Computed values

When H₂O* on Al/Cu-terminated θ-CuAl₂(101) is calculated with optB88-vdW//rev-vdW-DF2 (remark: the same calculation in rev-vdW-DF2 missed its lab check on binding energies), the harmonic-oscillator adsorption free energy at 10 Pa, 200 °C is 0.56 eV, the harmonic-oscillator adsorption free energy at 10 Pa, 300 °C is 0.78 eV and the harmonic-oscillator adsorption free energy at 10 Pa, 400 °C is 1.00 eV.
When CH₃Cl(ads) on the mixed Mo–Si termination of tetragonal MoSi₂(110) is calculated with optB88-vdW//rev-vdW-DF2 (remark: the same calculation in rev-vdW-DF2 missed its lab check on binding energies), the harmonic-oscillator adsorption free energy at 10 Pa, 200 °C is 0.35 eV, the harmonic-oscillator adsorption free energy at 10 Pa, 300 °C is 0.57 eV and the harmonic-oscillator adsorption free energy at 10 Pa, 400 °C is 0.78 eV.
When SiH₃Br on (010)-oriented ScSi with a mixed Sc/Si terminating layer (crystal axes chosen so that c < a < b) is calculated with RPBE//rev-vdW-DF2 (remark: the same calculation in rev-vdW-DF2 missed its lab check on binding energies; some starts fell apart, so it may be short-lived), the harmonic-oscillator adsorption free energy at 10 Pa, 200 °C is 0.21 eV, the harmonic-oscillator adsorption free energy at 10 Pa, 300 °C is 0.46 eV and the harmonic-oscillator adsorption free energy at 10 Pa, 400 °C is 0.70 eV.
We ran rev-vdW-DF2 on CH3OH adsorbed on Si/Ti-terminated Ti5Si3(0001) (remark: this method missed its lab check on binding energies; the program warned about an electronic state) and found that its harmonic-oscillator adsorption free energy at 10 Pa, 200 °C is 0.11 eV, its harmonic-oscillator adsorption free energy at 10 Pa, 300 °C is 0.35 eV and its harmonic-oscillator adsorption free energy at 10 Pa, 400 °C is 0.58 eV.
We ran RPBE//rev-vdW-DF2 on CH₃/Rh(100) (remark: the same calculation in rev-vdW-DF2 missed its lab check on binding energies) and found that its harmonic-oscillator adsorption free energy at 10 Pa, 200 °C is -0.39 eV, its harmonic-oscillator adsorption free energy at 10 Pa, 300 °C is -0.15 eV and its harmonic-oscillator adsorption free energy at 10 Pa, 400 °C is 0.09 eV.
When O2 adsorbed on Al/Cu-terminated η2-CuAl(001) (axes b < c < a) is calculated with r²SCAN+rVV10//rev-vdW-DF2 (remark: the same calculation in rev-vdW-DF2 missed its lab check on binding energies; some starts fell apart, so it may be short-lived), the harmonic-oscillator adsorption free energy at 10 Pa, 200 °C is -2.11 eV, the harmonic-oscillator adsorption free energy at 10 Pa, 300 °C is -1.87 eV and the harmonic-oscillator adsorption free energy at 10 Pa, 400 °C is -1.63 eV.
We ran r²SCAN+rVV10//rev-vdW-DF2 on Al(iPr-amd)Cl₂ adsorbed on the aluminum-terminated NiAl(100) slab (iPr-amd: N,N'-diisopropylacetamidinate) (remark: the same calculation in rev-vdW-DF2 missed its lab check on binding energies) and found that its harmonic-oscillator adsorption free energy at 10 Pa, 200 °C is -1.24 eV, its harmonic-oscillator adsorption free energy at 10 Pa, 300 °C is -0.90 eV and its harmonic-oscillator adsorption free energy at 10 Pa, 400 °C is -0.56 eV.
When SiBr3Cl adsorbed on Si-terminated HfSi(210) (axes b < c < a) is calculated with optB88-vdW//rev-vdW-DF2 (remark: the same calculation in rev-vdW-DF2 missed its lab check on binding energies), the harmonic-oscillator adsorption free energy at 10 Pa, 200 °C is 0.33 eV, the harmonic-oscillator adsorption free energy at 10 Pa, 300 °C is 0.59 eV and the harmonic-oscillator adsorption free energy at 10 Pa, 400 °C is 0.84 eV.
We ran optB88-vdW//rev-vdW-DF2 on POF₃/Pt(111) (remark: the same calculation in rev-vdW-DF2 missed its lab check on binding energies) and found that its harmonic-oscillator adsorption free energy at 10 Pa, 200 °C is 0.75 eV, its harmonic-oscillator adsorption free energy at 10 Pa, 300 °C is 0.97 eV and its harmonic-oscillator adsorption free energy at 10 Pa, 400 °C is 1.19 eV.
When HCN/Ir(100) is calculated with optB88-vdW//rev-vdW-DF2 (remark: the same calculation in rev-vdW-DF2 missed its lab check on binding energies), the harmonic-oscillator adsorption free energy at 10 Pa, 200 °C is -0.87 eV, the harmonic-oscillator adsorption free energy at 10 Pa, 300 °C is -0.60 eV and the harmonic-oscillator adsorption free energy at 10 Pa, 400 °C is -0.34 eV.
When Al(CH₃CH(CH₂)CH₃)Cl₂* on Al-terminated Ni₂Al₃(101̄1) is calculated with optB88-vdW//rev-vdW-DF2 (remark: the same calculation in rev-vdW-DF2 missed its lab check on binding energies), the harmonic-oscillator adsorption free energy at 10 Pa, 200 °C is -1.22 eV, the harmonic-oscillator adsorption free energy at 10 Pa, 300 °C is -0.94 eV and the harmonic-oscillator adsorption free energy at 10 Pa, 400 °C is -0.66 eV.